Calculated properties

Q: What does DFT-PBEsol give for a neutral N vacancy (site 1 of 8) in Sn₃GeSi₂N₈ (Pm) (28-atom cell) (remark: doubtful)?
A: The net spin moment of the cell is 0.332 μB and the largest spin moment on one atom is 0.048 μB.

Task: estimate the DFT-PBE result for Cd at the Ag position in KAg₂SbS₄ (I4̄2m) (1 in 8).
Answer: lattice constant a 6.801 Å, lattice constant c 9.308 Å, mean distance from the doped site to its 4 nearest neighbours 2.609 Å and change in volume per atom 1.285 %

Q: What does DFT (LDA) give for a sheet of TaSnTe4 (P2/m) (2 layers)?
A: The density of states within about 0.2 eV of the Fermi level is 0.378 states/eV per atom.

Task: estimate the PBE+D3(BJ) result for a two-dimensional crystal of MoW₂S₆ (Cm) (2 layers) (remark: doubtful).
Answer: ionization potential 5.33 eV

Task: estimate the DFT (LDA) result for Ta₂VN₃ (P6̄) (under -2.25% of biaxial strain in the (0001) plane) (remark: doubtful).
Answer: density of states within about 0.4 eV of the Fermi level 0.196 states/eV per atom

Task: estimate the DFT-PBEsol result for the (110) WMoN surface (I4₁md) (7.5 Å film).
Answer: work function 4.34 eV

Task: estimate the MACE-MPA-0 (machine-learned potential) result for a neutral Hg vacancy in CdHgTe2 (R3m) (28-atom cell, from the pure elements).
Answer: formation energy 0.82 eV

Task: estimate the DFT-PBEsol result for the (110) fcc Ti surface (5.7 Å film).
Answer: surface energy 2.11 J/m²
Experimentally, Ti (phase not stated) has a mean surface energy of 1.7 J/m² (high temperature, printed temperature unit doubtful).